Calculated properties

1. intermetallic MoCoPt$_2$ (Cmcm): LDA (remark: doubtful: it includes the strain energy of another functional's geometry) enthalpy of mixing ΔH$_{mix}$ from the P63/mmc end members MoCo$_3$ and MoPt$_3$ 34.12 meV atom⁻¹